Calculated properties

rev-vdW-DF2 run on GeH4 on O-precovered W(110) (half monolayer, threefold hollows, 2×1 periodicity), molecular adsorbate, areal density 0.88 nm⁻² (remark: at best metastable, as a reacted form is lower in r2SCAN+rVV10) finished: min. d(H–W), adsorbate H to surface W = 1.95 Å